[r2SCAN+U shifted to the HSE06 gap] La3YFe4O12 (space group Pm): refractive index in the long-wavelength limit = 2.22, electronic dielectric constant = 4.94, refractive index at 589 nm = 2.30, long-wavelength birefringence = 0.027, birefringence at a wavelength of 589 nm = 0.030, Abbe number = 19
[r2SCAN+rVV10 shifted to the HSE06 gap] Mg2Te3 (space group C2/c): refractive index in the long-wavelength limit = 3.16, electronic dielectric constant = 9.96, refractive index at 589 nm = 4.23, long-wavelength birefringence = 0.896, birefringence at a wavelength of 589 nm = 2.056, direct absorption onset at α = 1 μm⁻¹ = 2.14 eV
[r2SCAN shifted to the HSE06 gap] HoYN2 (space group R-3m): refractive index in the long-wavelength limit = 2.94, electronic dielectric constant = 8.66, refractive index at 589 nm = 3.02, long-wavelength birefringence = 0.000, birefringence at a wavelength of 589 nm = 0.003, direct absorption onset at α = 1 μm⁻¹ = 1.46 eV
[r2SCAN shifted to the HSE06 gap] MgCuP (space group P63mc): refractive index in the long-wavelength limit = 3.55, electronic dielectric constant = 12.6, refractive index at 589 nm = 4.17, long-wavelength birefringence = 0.114, birefringence at a wavelength of 589 nm = 0.404, direct absorption onset at α = 1 μm⁻¹ = 1.37 eV
[r2SCAN+U shifted to the HSE06 gap] C8H8N2Na2O14U (space group P-1): refractive index in the long-wavelength limit = 1.73, electronic dielectric constant = 2.99, refractive index at 589 nm = 1.77, long-wavelength birefringence = 0.258, birefringence at a wavelength of 589 nm = 0.296, Abbe number = 23
[r2SCAN shifted to the HSE06 gap] Ba4GeSi (space group R-3m): refractive index in the long-wavelength limit = 4.07, electronic dielectric constant = 16.5, refractive index at 589 nm = 3.40, long-wavelength birefringence = 0.001, birefringence at a wavelength of 589 nm = 0.001, direct absorption onset at α = 1 μm⁻¹ = 0.38 eV
[r2SCAN shifted to the HSE06 gap] CrSbTe (space group P213): refractive index in the long-wavelength limit = 4.19, electronic dielectric constant = 17.5, refractive index at 589 nm = 4.96, direct absorption onset at α = 1 μm⁻¹ = 1.08 eV, computed offset of the absorption onset above the band gap = 0.32 eV, direct absorption onset at α = 10 μm⁻¹ = 1.53 eV
[r2SCAN+rVV10 shifted to the HSE06 gap] RbH2I (space group Pmmn): refractive index in the long-wavelength limit = 1.68, electronic dielectric constant = 2.83, refractive index at 589 nm = 1.72, long-wavelength birefringence = 0.055, birefringence at a wavelength of 589 nm = 0.061, Abbe number = 29